Simulation summary

ordered Ta0.5Nb0.5GeAs in No. 99 by r2SCAN meta-GGA -> mean Ta Bader volume 14.1 Å3, mean Nb Bader volume 13.9 Å3, mean Ge Bader volume 16.6 Å3, mean As Bader volume 20.3 Å3
LuCoGe in No. 62 by r2SCAN meta-GGA (remark: metallic, and in good metals electrons carry most of the heat) -> B/G 1.44, longitudinal speed of sound 4.51 km/s, transverse sound velocity 2.70 km/s, Debye-averaged speed of sound 2.99 km/s, θD 349 K, amorphous limit of the lattice thermal conductivity 0.85 W/m·K
ErFe4Ge2 in No. 58 by r2SCAN meta-GGA -> total magnetization excluding 4f moments 9.71 μB per formula unit, magnetization μ₀M without 4f moments 1.09 T, percent spin polarization at the Fermi level excluding 4f moments -14
MgTi4SnC2 in No. 187 by r2SCAN meta-GGA -> cell volume per atom 15.2 Å³/atom